crystal	system	theory	remark	tensile surface stress along the 5.81 Å in-plane lattice vector (compression negative) [N/m]	diagonal component of the surface stress tensor perpendicular to the 5.81 Å lattice vector (tension taken as positive) [N/m]	magnitude of the surface shear stress along the 5.81 Å cell edge [N/m]
unsupported (100) nanosheet of 6 cation layers taken from the θ polymorph of Al₂O₃ (C2/m)	indexed on a 11.8 × 2.9 × 5.6 Å cell, 2×1 cell, with 3 H2O taken up on each face per 33 Å² cell	r2SCAN+rVV10	not checked against measurements	1.96	2.94	0.13